DFT results

Crystal  Symmetry  Functional  Result
Ag4ZnP12  P21  DFT (r2SCAN)  volume per atom 19.0 Å3/atom
(221) MnBe3 surface  Pm-3m  DFT-PBEsol  work function Φ 4.81 eV